SOGGA gives silicon at the germanium position (site 1 of 3) in La₂Ni₃PtGe₄ (No. 21) (substitution level 1/12) (remark: doubtful: it includes the strain energy of another functional's geometry) an energy of substitution of -0.26 eV. DFT-LDA gives I substituting for Se (2-fold site) in a sheet of SbGaSe2Te (1 in 8) (remark: doubtful: it includes the strain energy of another functional's geometry) an energy of substitution of -0.30 eV. MACE-MPA-0 (machine-learned potential) gives Pb substituting for Si in La2PdSi3 (P6/mmm) (1 in 12) an energy of substitution of 1.45 eV. HSEsol predicts that α-RuP₄(010) (No. 14) (4.7 Å thin film) has a computed direct band gap of 0.993 eV. As measured, bulk RuP4 (r, CdP4 type, P21/c) has a band gap of 0.38 eV (powder, 300 to 500 K, thermal gap, twice the resistivity activation energy, resistivity vs temperature). DFT (PBEsol) gives TaPt (Pmma) a DOS near EF (about ±0.2 eV) of 0.775 states/eV per atom and a Fermi velocity averaged over the Fermi surface of 4.100 10⁵ m/s. DFT (PBEsol) predicts that Mo₄Cr(110) (No. 87) (9.7 Å thin film) has an E_surf of 3.42 J/m^2. HISS predicts that a neutral magnesium vacancy defect in ordered Mg₀.₂₅Cd₀.₂₅Zn₀.₅Te (No. 160) (32-atom supercell) (remark: doubtful: the moment doesn't fit the electron count, so bands are partly filled on this k-mesh) has a computed largest energy gap near the Fermi level of 1.777 eV, a computed occupied-unoccupied gap of 0.000 eV, a cell spin magnetic moment of 1.5 Bohr magnetons and a highest spin magnetic moment among all atomic sites of 0.250 Bohr magnetons. DFT (PBEsol) gives Ag₂Cu₇ (No. 71) an incompressibility of 149 GPa.